Simulation summary

1T-vanadium(II) chloride was studied in r²SCAN, where its spin moment at the V site equals 2.44 Bohr magnetons.